Formula  Space group  System  Method  Remark  Result
Na$_2$SrO$_2$(11$\bar{2}$0) slab  P$\bar{3}$m1  9.4 Å film  LDA  -  E$_{vac}$ − E$_{VBM}$ 3.48 eV
ZrSe5  Cmcm  -  r²SCAN+D3(BJ)  -  volume per atom 26.2 Å³/atom
W$_3$Al$_8$(100) slab  C2/m  8.9 Å film  HSE03  -  theoretical bandgap energy 0.00 eV
La$_2$Ru$_3$Fe  R$\bar{3}$m  substitutional Ba on the La site (Ba$_\text{La}$), 1 in 8  PBEsol  -  DOS near E$_F$ (about ±0.4 eV) 1.188 states/eV per atom; spin polarization ratio near the Fermi energy -21.13 %; net spin magnetization integrated over the cell 9.829 μ_B; largest local magnetic moment (spin contribution) 2.430 μ_B
Rh$_2$Ni$_2$AsP  P4mm  substitutional Pt on the Rh site (Pt$_\text{Rh}$) (next to 1 P), 1 in 8  SCAN  -  DOS near E$_F$ (about ±0.4 eV) 0.269 states/eV per atom
K$_3$CrO$_8$  I$\bar{4}$2m  neutral vacant K site (Va$_\text{K}$) (8-fold site), 24-atom cell, from the pure elements  PBEsol  -  energy of formation 3.17 eV
Hf$_3$Zr$_2$C$_4$N  R$\bar{3}$m  substitutional P on the N site (P$_\text{N}$), 1 in 4  PBEsol  -  substitutional energy 2.73 eV
U$_2$CoPtSn  Pmc2$_1$  -  rVV10  doubtful  heat of formation -0.45 eV per atom